Calculated properties

With PET-OMAD-S (machine-learned potential), we obtain for TaNbC (space group P3m1) (remark: without LO-TO splitting) a highest optical phonon frequency at Γ of 647 cm⁻¹.
Calculations on CoNiGeSi (space group P21/m) with SevenNet-0 (machine-learned potential) (remark: without LO-TO splitting) yield a highest optical phonon frequency at Γ of 343 cm⁻¹.